When Hf₂ZrPd₄Sb₄ (I-42m) is calculated with r²SCAN, the square root of the per-axis mean-square displacement (MSD) of Hf at 0 K is 0.030 Å, the square root of the per-axis mean-square displacement (MSD) of Zr at 0 K is 0.035 Å, the square root of the per-axis mean-square displacement (MSD) of Pd at 0 K is 0.036 Å and the square root of the per-axis mean-square displacement (MSD) of Sb at 0 K is 0.034 Å.

When holes in the valence band of Cs₂In₃ (I4/mmm) is calculated with r2SCAN with spin–orbit coupling (remark: The undoped crystal's own electrons and holes change the coefficient by 10 μV/K or more up to 10²⁰ per cm³ at 300 K, up to 10²⁰ at 600 K and up to 10²⁰ at 900 K, and the second set's often at heavier doping and lower temperature too. Those values, of which some even have their sign reversed, hang on the gap, and on giving electrons and holes the same relaxation time. r2SCAN can close a real gap. HSE06 gives these bands a gap of 0.16 eV), the largest ratio of power factor to scattering time at 300 K is 4.1 ×10¹⁰ W/(m K² s), the largest ratio of power factor to scattering time at 600 K is 6.7 ×10¹⁰ W/(m K² s) and the largest ratio of power factor to scattering time at 900 K is 12 ×10¹⁰ W/(m K² s).

We ran r²SCAN on D022 HfAl3 (I4/mmm) and found that its plasma frequency along the a axis is 5.2 eV and its ω_p (E ∥ c) is 4.7 eV.

We ran r²SCAN on Ca₂Al₃O₅(OH)₃ (Cmce) and found that its specific heat at constant volume at 298 K is 0.862 kJ/(kg K).

When Zn3Al2Te6 (R3) (at 600 K) is calculated with r2SCAN+rVV10, the phononic part of the thermal conductivity for heat flow along the crystallographic a axis is 2.2 W/mK, the κ_L along b is 2.2 W/mK and the lattice thermal conductivity along [001] is 2.3 W/mK.

When Tl₃Cu₃Ta₂S₈ (C2) is calculated with r2SCAN+rVV10 and r2SCAN, the elastic constant C44 is 5.9 GPa, the elastic constant C55 is 12.0 GPa, the elastic constant C66 is 13.8 GPa, the elastic constant C15 is -0.7 GPa, the elastic constant C25 is -1.7 GPa and the elastic constant C35 is 2.6 GPa.

We ran r²SCAN on Ba₅Zn₂(BO₃)₄F₂ (C2/c) and found that its square root of the per-axis mean-square displacement (MSD) of Ba at 0 K is 0.038 Å, its square root of the per-axis mean-square displacement (MSD) of Zn at 0 K is 0.044 Å, its square root of the per-axis mean-square displacement (MSD) of B at 0 K is 0.055 Å, its square root of the per-axis mean-square displacement (MSD) of O at 0 K is 0.064 Å and its square root of the per-axis mean-square displacement (MSD) of F at 0 K is 0.067 Å.

We ran r2SCAN+rVV10 and r2SCAN on Cu(C₄H₄N₂)(SCN) (P2₁) and found that its k²_max (thickness-shear mode) is 4.7 %, its maximum e_31,f is 0.12 C m⁻² and its maximum harvesting FOM (e_31,f)²/(ε_0ε_r) is 0.37 GPa.